DFT results

N₆Ti₅Zr [C2/m] by DFT-PBE -> B0 268 GPa